Simulation summary

formula; space group; case; method; remark; result
Al4As3Sb; No. 25; under biaxial strain of -0.8% in the (100) plane; PBE; -; "E_strain 1.374 meV per atom; direction-averaged in-plane stress σip (positive for tension) -1.069 GPa"
B2 NiAl; Pm-3m; -1.5% biaxial strain in the (001) plane; MACE-MPA-0 (machine-learned potential); -; "E_strain 2.413 meV per atom; direction-averaged in-plane stress σip (positive for tension) -2.008 GPa"
Zn6GaAl3O12; Cm; +2% uniaxial strain along [001], other dimensions held; MACE-MPA-0 (machine-learned potential); -; "E_strain 3.081 meV per atom; σ_uniaxial (tensile > 0) 4.375 GPa"
Al3GaN4; No. 215; (001) in-plane biaxial strain of -3%, no out-of-plane cell relaxation; PBEsol; -; "E_strain 28.49 meV per atom; direction-averaged in-plane stress σip (positive for tension) -14.94 GPa"
MoN2W; No. 156; under biaxial strain of +2% in the (0001) plane; r2SCAN; doubtful; E_strain 18.03 meV per atom
CN2NbTi2; No. 164; under biaxial strain of -4.5% in the (0001) plane; PBEsol; -; "E_strain 69.25 meV per atom; direction-averaged in-plane stress σip (positive for tension) -26.10 GPa"
In2Ga2Se3Te; Fmm2; +3.6% shear strain between [010] and [001]; PET-OMat-S (machine-learned potential); -; "E_strain 1.257 meV per atom; τ_shear 0.385 GPa"
rocksalt barium selenide; No. 225; [111] axis strained uniaxially by +2.4%; PET-OMat-S (machine-learned potential); -; "E_strain 2.711 meV per atom; σ_uniaxial (tensile > 0) 1.004 GPa"
O3SnZr; No. 160; (0001) in-plane biaxial strain of +1%, no out-of-plane cell relaxation; PBEsol; -; "E_strain 2.736 meV per atom; direction-averaged in-plane stress σip (positive for tension) 3.360 GPa"
Ti3SnSe8; -; sheet, -2% biaxial strain in its plane; GFN1-xTB (tight binding); -; "E_strain 4.259 meV per atom; mean normal membrane stress (tension positive) -0.954 N/m"
Hg2Se3Te3Zn4; No. 156; under +2.25% shear between [11-20] and [0001]; SevenNet-l3i5 (machine-learned potential); -; "E_strain 0.621 meV per atom; τ_shear 0.306 GPa"
In2P2Pb; No. 63; [100] axis strained uniaxially by +0.8%; PBE; -; "E_strain 0.557 meV per atom; σ_uniaxial (tensile > 0) 0.857 GPa"
AlLaSi; No. 109; under biaxial strain of -1% in the (001) plane; r2SCAN; -; "E_strain 1.869 meV per atom; direction-averaged in-plane stress σip (positive for tension) -1.350 GPa"
MgGeN2 (magnesium germanium nitride); No. 156; under biaxial strain of +0.8% in the (0001) plane; PBEsol; -; "E_strain 1.400 meV per atom; direction-averaged in-plane stress σip (positive for tension) 2.445 GPa"
LiNbO3-type nickel(II) titanate; -; under biaxial strain of +2% in the (0001) plane; PET-OMat-S (machine-learned potential); -; "E_strain 8.379 meV per atom; direction-averaged in-plane stress σip (positive for tension) 6.303 GPa"
Fe2Ni5; C2/m; +3% biaxial strain in the (001) plane; MEAM (force field); -; "E_strain 15.92 meV per atom; direction-averaged in-plane stress σip (positive for tension) 7.196 GPa"
Heusler MnPd2Sb; -; [001] axis strained uniaxially by +1.6%; MACE-MPA-0 (machine-learned potential); -; "E_strain 0.150 meV per atom; σ_uniaxial (tensile > 0) 0.181 GPa"
Mg2ZnO3; I4/mmm; +1.5% shear strain between [001] and [110]; rigid-ion Morse (force field); -; "E_strain 0.729 meV per atom; τ_shear 1.662 GPa"
S3SeW2; -; freestanding sheet, in-plane strain: +1%, biaxial; PBE; -; "E_strain 2.885 meV per atom; mean normal membrane stress (tension positive) 1.605 N/m"
AlGaP2; No. 115; [100] axis strained uniaxially by +1.5%; rSCAN; -; "E_strain 2.594 meV per atom; σ_uniaxial (tensile > 0) 2.147 GPa"
AsGaInP; No. 160; under biaxial strain of -1% in the (0001) plane; PET-OMat-S (machine-learned potential); -; "E_strain 2.080 meV per atom; direction-averaged in-plane stress σip (positive for tension) -1.350 GPa"
GeNi3PtSi3; No. 6; uniaxially strained by +3% along [100], zero transverse strain; PBEsol; doubtful; E_strain 9.678 meV per atom
LiAg3; P63/mmc; +3% biaxial strain in the (0001) plane, other dimensions held; LDA (VWN); doubtful: it includes the strain energy of another functional's geometry; E_strain 39.02 meV per atom
orthorhombic SZO; No. 62; [010] axis strained uniaxially by -1.5%; PBEsol; -; "E_strain 2.405 meV per atom; σ_uniaxial (tensile > 0) -3.727 GPa"
Fe3La2Ru3Si4; No. 10; [010] axis strained uniaxially by -1%; PBEsol; doubtful; E_strain 0.932 meV per atom
rutile-type tungsten dioxide; -; under biaxial strain of -2% in the (110) plane; PBEsol; doubtful; E_strain 23.34 meV per atom
Li2S4SnZn; No. 121; [100] axis strained uniaxially by -0.75%; PET-OMAD-S (machine-learned potential); -; "E_strain 0.110 meV per atom; σ_uniaxial (tensile > 0) -0.225 GPa"
2H-MoTe2; P63/mmc; +2% biaxial strain in the (0001) plane, other dimensions held; LDA; -; "E_strain 10.31 meV per atom; direction-averaged in-plane stress σip (positive for tension) 3.203 GPa"
TiSnSSe3; -; sheet, -2% uniaxial strain along a shortest lattice vector; PBE; doubtful; E_strain 2.182 meV per atom
BaSrZr2O6; Amm2; +0.5% uniaxial strain along [001]; rigid-ion Morse (force field); doubtful; "E_strain 0.263 meV per atom; σ_uniaxial (tensile > 0) 1.145 GPa"
GeSiO4; C2; +1.5% biaxial strain in the (001) plane, other dimensions held; PET-MAD-S 1.6 (machine-learned potential); -; "E_strain 1.573 meV per atom; direction-averaged in-plane stress σip (positive for tension) 1.082 GPa"
Cu2NiO4; No. 74; (001) in-plane biaxial strain of -1.5%, no out-of-plane cell relaxation; MACE-MPA-0 (machine-learned potential); doubtful: it relaxed to a cell whose proportions differ from the given one's by over 8%; "E_strain 4.889 meV per atom; direction-averaged in-plane stress σip (positive for tension) -5.315 GPa"